{"compound": "reaction Al(N(CH₃)₂)3I* → Al(N(CH₃)₂)3* + I* on Al-terminated D023-ZrAl₃(110)", "method": "optB88-vdW//rev-vdW-DF2", "remark": "the same calculation in rev-vdW-DF2 missed its lab check", "reaction barrier measured from the adsorbed reactant [eV]": 0.60}
{"compound": "zinc-blende Si₀.₅Ge₀.₅", "system": "P-vacancy pair (P_Si–V_Ge), ordered alloy, total magnetic moment 1 μB for q = 0 and 0 μB for q = -1", "method": "r2SCAN", "remark": "the same atoms are lower as another defect; this method missed its lab check", "ε(0/-1) − E_v [eV]": 0.23, "E_c − ε(0/-1) [eV]": 0.55}